At the hybrid DFT (HSE06) level, the oxygen–tellurium complex (O_P–Te_P) in gallium phosphide (GaP) (charge +1, spin 1/2, about C1 symmetry, nucleus: Te with 4 Ga at 2.63 to 2.67 Å, part of the defect, 4.43 Å from the atom with the most spin) (remark: this charge is never the stable one; the isotropic part lacks core polarization; in a test radical the isotropic part was over 25% off the all-electron value) shows an isotropic ¹²⁵Te hyperfine coupling a of -2.42 MHz and an anisotropic ¹²⁵Te hyperfine constant b (A∥ = a + 2b) of -8.34 MHz.